With r2SCAN, we obtain for near-interface H interstitial in SiO2/Si(111) (on the a-SiO2 side, 2.0 Å from interface 2, bonds: 1 O at charge +1, 1 H at charge -1) (remark: one site in one model; the defect moves or rebonds away from this site; the same calculation in HSE06 missed its lab check) a trap energy ET − EV for the +1/0 transition, referenced to the Si valence band of 0.42 eV and a trap energy ET − EV for the 0/-1 transition, referenced to the Si valence band of 0.76 eV.

With TASK, we obtain for near-interface V_O in a HfO2/SiO2/Si(110) heterostructure (1.6 Å into the amorphous SiO2 from interface 2, the first interface of SiO2 with HfO2, at a site bonded to 2 Si) (remark: one site in one model; one charge is only metastable; not converged with the cell's size; the same calculation in HSE06 missed its lab check) a trap energy ET − EV for the +2/+1 transition, referenced to the Si valence band of -0.01 eV, a trap energy ET − EV for the +2/0 transition, referenced to the Si valence band of -1.39 eV and a trap energy ET − EV for the +1/0 transition, referenced to the Si valence band of -2.76 eV.

With HSE06, we obtain for near-interface H interstitial in HfO2/Si(001) (7.9 Å into the Si from interface 2, the lower (001) face of Si against HfO2, bonded to 2 Si at charge +1, bonded to 1 Si at charge -1) (remark: one site in one model; its depth differs with its charge; this method missed its lab check) a trap energy ET − EV for the +1/-1 transition, referenced to the Si valence band of 0.81 eV, an Ec − E(+1/-1), Si of 0.32 eV, an Et − Ev (+1/-1), a-HfO2 of 3.58 eV and a (+1/-1) charge transition level below the CBM of amorphous HfO2 of 1.97 eV.

Calculations on near-interface H interstitial in Si4O5N2/Si(001) (0.5 Å into the Si from interface 2, bonded to 1 N at charge +1, bonded to 1 Si at charge -1) with TASK (remark: one site in one model; its depth differs with its charge; the same calculation in HSE06 missed its lab check) yield a trap energy ET − EV for the +1/-1 transition, referenced to the Si valence band of 0.75 eV.

Calculations on near-interface H interstitial in Si3N4/Si(001) (0.3 Å into the Si from interface 2, bonded to 1 N at charge +1, bonded to 1 Si at charge -1) with TASK (remark: one site in one model; one charge is only metastable; the H stays a proton, with its electrons on the stack's own atoms; the same calculation in HSE06 missed its lab check) yield a trap energy ET − EV for the 0/-1 transition, referenced to the Si valence band of -0.14 eV.